When IrTi4Al5 [P4/mmm] is calculated with HSE06 hybrid DFT, the calculated bandgap energy is 0.00 eV.
When Pb2ZrSnO6 [Pmm2] (+1% biaxial strain in the (001) plane) is calculated with DD-RSH-CAM (remark: doubtful: the k-points may have missed a band edge, or a crossing of bands), the calculated bandgap energy is 4.57 eV.
We ran DFT (PBEsol) on Pb2Lu2O5 [P4/mmm] (on the lattice of Ba2Lu2O5) and found that its calculated bandgap energy is 0.49 eV.
We ran WC on cubic perovskite LaAlO3 and found that its calculated bandgap energy is 3.43 eV. Experiment gives LaAlO3 (phase not stated) a band gap of 5.8 eV.
We ran HSE12 on SnPb2STe2 [C2/m] (Immm order) and found that its calculated bandgap energy is 0.82 eV.
We ran HSE06 hybrid DFT on FeCo2Rh [I4/mmm] and found that its calculated bandgap energy is 0.00 eV.
When NbN [Cmcm] is calculated with rSCAN, the calculated bandgap energy is 0.00 eV. As measured, NbN (phase not stated) has a band gap of 0 eV (a metal, no gap).
When ordered SrPt2Ga1.5Al0.5 [P-4m2] (+2% uniaxial strain along [001]) is calculated with MGGAC, the calculated bandgap energy is 0.00 eV.
We ran GW (G₀W₀@HSE06) on CH4N2O [Pnma] and found that its calculated bandgap energy is 8.37 eV.
We ran r2SCAN+D3(BJ) on C11H7AuIN [P-1] (at 2 GPa) and found that its calculated bandgap energy is 2.56 eV.
When Ag4Co3IrTe8 [R-3m] is calculated with HSE06 hybrid DFT (remark: doubtful), the calculated bandgap energy is 0.20 eV.
When Hf4WC2N3 [I4mm] is calculated with HSE06 hybrid DFT, the calculated bandgap energy is 0.00 eV.